Task: estimate the harmonic transition-state theory on rev-vdW-DF2 result for decomposition of adsorbed Co(CH2CHCH)(CO)3 to adsorbed Co(CO)3 and adsorbed CH2CHCH on Al/Co-terminated CoAl(110) (remark: this method missed its lab check on barriers; the program warned about an electronic state).
Answer: log10(k_1/s⁻¹), forward step, T = 200 °C 12.2, log10(k_1/s⁻¹), forward step, T = 300 °C 12.3, log10(k_1/s⁻¹), forward step, T = 400 °C 12.3 and log₁₀(k_−1/s⁻¹), reverse step, per site with θ = 1 for each reacting adsorbate, T = 300 °C 11.8

Q: What does harmonic transition-state theory on optB88-vdW//rev-vdW-DF2 give for the reaction C2H6* → 2 CH3* on Ir(211) (remark: the same calculation in rev-vdW-DF2 missed its lab check on barriers)?
A: The log10(k_1/s⁻¹), forward step, T = 200 °C is -2.6, the log10(k_1/s⁻¹), forward step, T = 300 °C is 0.0, the log10(k_1/s⁻¹), forward step, T = 400 °C is 1.8, the log₁₀(k_−1/s⁻¹), reverse step, per site with θ = 1 for each reacting adsorbate, T = 300 °C is -6.2 and the log10 of the reaction probability per incident gas molecule at 300 °C is -11.2.